Crystal	Symmetry	Case	Theory	Result
Al3GaN4	Pm	-	revPBE	volume 11.2 Å³/atom
monoclinic La2YScO6(010) surface	Cm, No. 8	t_film = 3.7 Å	DFT (LDA)	mean distance to the nearest neighbour 2.093 Å; distance between the film's outermost nuclei 3.344 Å; shortest distance between two atoms 1.923 Å